DFT results

* orthorhombic Mg$_3$IrCu(001) surface [Cmcm, orthorhombic], t$_{film}$ = 8.9 Å: r2SCAN meta-GGA WF 3.86 eV
* monoclinic Hf$_2$Ni$_3$Cu$_4$(001) surface [C2/m, monoclinic], t$_{film}$ = 6.0 Å: DFT (PBEsol) WF 4.87 eV
* Mg$_3$RhCu$_2$In$_3$, slab cut parallel to the (10-10) plane, ~13 Å thick, indexed on the ordered crystal's axes, outermost In replaced by Ga: r2SCAN meta-GGA WF 3.91 eV
* hexagonal SrNiCuSi(11-20) surface [P-6m2, hexagonal], t$_{film}$ = 8.1 Å: r2SCAN meta-GGA WF 3.35 eV
* BaIr [R-3m], (11-20) surface, 6.5 Å film: HSEsol WF 2.29 eV
* ScMoC$_2$, slab cut parallel to the (11-20) plane, ~8 Å thick, indexed on the ordered crystal's axes, outermost Sc replaced by Lu: r2SCAN meta-GGA (remark: doubtful) WF 3.49 eV
* triclinic Pt$_7$Ni$_4$(100) surface [P-1, triclinic], t$_{film}$ = 9.1 Å: DFT (PBEsol) WF 5.40 eV
* tetragonal YCu$_4$Zn$_2$(100) surface [I4/mmm, tetragonal], t$_{film}$ = 15.9 Å: HISS WF 4.05 eV
* rhombohedral BaPd$_2$Ge(11-20) surface [R-3m, rhombohedral], t$_{film}$ = 8.7 Å: r2SCAN+rVV10 WF 3.26 eV
* monoclinic Ca$_2$PtAu(010) surface [P2$_1$/m, monoclinic], t$_{film}$ = 4.4 Å: r2SCAN+SOC WF 3.11 eV
* Ti8Nb [I4/mmm], (110) surface, 6.1 Å film: vdW-DF3-opt1 WF 4.19 eV
* Nb8Ni [I4/mmm], (100) surface, 4.8 Å film: HSE06 hybrid DFT WF 3.71 eV
* MnBiO4, (110) film, about 8 Å thick (on the ordered crystal's own axes), with S for the outermost O: HSE06 hybrid DFT WF 6.19 eV
* tetragonal NbRu$_3$(100) surface [I4/mmm, tetragonal], t$_{film}$ = 7.7 Å: HSE06 hybrid DFT WF 4.30 eV
* Co3PtPd2, (100) film, about 11 Å thick (on the ordered crystal's own axes): DFT (PBEsol) WF 4.91 eV
* monoclinic TaMo$_4$S$_{10}$ [Cm, monoclinic], ultrathin sheet, layer number N = 1: SG4 WF 5.69 eV
* Zr3Ir2RhGa3 [P-62m], (10-10) surface, 12.4 Å film: r2SCAN meta-GGA WF 4.14 eV
* trigonal Nb$_{10}$Ge$_7$(11-20) surface [P-31m, trigonal], t$_{film}$ = 7.8 Å: r2SCAN meta-GGA WF 4.06 eV
* tetragonal CaInN(110) surface [P4/nmm, tetragonal], t$_{film}$ = 10.2 Å: MS0 WF 3.51 eV
* orthorhombic ScAlGe(010) surface [Cmcm, orthorhombic], t$_{film}$ = 19.6 Å: HSE06 hybrid DFT WF 2.85 eV
* Ni2ZnAl2 [P-3m1], (0001) surface, 14.6 Å film: DFT-LDA WF 4.32 eV
* cubic NbW$_2$Mo(110) surface [Fm-3m, cubic], t$_{film}$ = 4.5 Å: SOGGA WF 4.48 eV
* PtNiAl2, (110) film, about 8 Å thick: HSE06 hybrid DFT WF 4.87 eV
* RuIrCuAl [P4mm], (110) surface, 6.1 Å film: HSE06 hybrid DFT WF 4.83 eV